Simulation summary

CaIr₃NbTa [I4/mmm]; SCAN+rVV10 (remark: doubtful: it includes the strain energy of another functional's geometry); E_f: -0.52 eV atom⁻¹
Al₈Ir₃Pt₂Rh₃ [Fmm2], Fmm2 order with 57% unlike pairs; LDA+SOC (remark: doubtful: it includes the strain energy of another functional's geometry); E_f: -0.98 eV atom⁻¹
Ba₂BrC₂ [C2/c]; SevenNet-0 (machine-learned potential) (remark: doubtful: it relaxed to a cell whose proportions differ from the given one's by over 8%); E_f: -0.94 eV atom⁻¹
I₃InMn [C2/m]; TM (remark: doubtful: it includes the strain energy of another functional's geometry); E_f: -0.57 eV atom⁻¹
Co₂In [P6₃/mmc]; AM05 (remark: doubtful: it includes the strain energy of another functional's geometry); E_f: 0.33 eV atom⁻¹
Ag₄Ca₂GaZn₃ [P4̄m2]; GGA-PBEsol; E_f: -0.22 eV atom⁻¹
Bi₂O₄Pb [C2/m]; GGA-PBEsol; E_f: -1.07 eV atom⁻¹
C₃Nb₅Se₆Ta [Cm]; r²SCAN+D3(BJ); E_f: -0.93 eV atom⁻¹
GeLa₆Sb₂ [Amm2]; LDA (remark: doubtful: it includes the strain energy of another functional's geometry); E_f: -0.80 eV atom⁻¹
BIrO₃ [R3̄c]; GGA-PBEsol; E_f: -1.48 eV atom⁻¹
Ba₃Bi₂Li₂NaSb [Cm]; vdW-DF (remark: doubtful: it includes the strain energy of another functional's geometry); E_f: -0.92 eV atom⁻¹
titanium monosulfide (TiS) [P6₃/mmc]; RPA@PBEsol (remark: doubtful: it includes the strain energy of another functional's geometry); E_f: -1.61 eV atom⁻¹ [experimental value: formation enthalpy -65 kcal/mol, or -1.41 eV/atom (298 K)]
Al₈Cu₂Ni₂RuW₃ [Fmmm]; MACE-MPA-0 (machine-learned potential); E_f: -0.24 eV atom⁻¹
RbEuSe2 [R-3m]; r²SCAN; E_f: -1.78 eV atom⁻¹
Ag₂GeMgSe₄ [Ama2]; vdW-DF (remark: doubtful: it includes the strain energy of another functional's geometry); E_f: -0.34 eV atom⁻¹
AgBi₂SnTe₄ [P2/m]; HSE (remark: doubtful: it includes the strain energy of another functional's geometry); E_f: -0.16 eV atom⁻¹
Co7Au2 [P-31m]; r²SCAN; E_f: 0.19 eV atom⁻¹
LaN₂OTa [Fmmm], started as C2/m; r²SCAN; E_f: -2.25 eV atom⁻¹
NiOSr₃ [Pm3̄m]; vdW-DF2; E_f: -1.21 eV atom⁻¹
Ag7In2 [P-3m1]; MS0 (remark: doubtful: it includes the strain energy of another functional's geometry); E_f: -0.05 eV atom⁻¹
Hg₃La₂Pt₃ [Amm2]; MACE-MPA-0 (machine-learned potential); E_f: -0.63 eV atom⁻¹
Cu₄P₃S₄ [P1̄]; r²SCAN; E_f: -0.28 eV atom⁻¹
PbS₂Sn [P4/mmm]; LDA; E_f: -0.58 eV atom⁻¹
As₄Ga₂MgSr₂ [C2/m]; MACE-MPA-0 (machine-learned potential); E_f: -0.70 eV atom⁻¹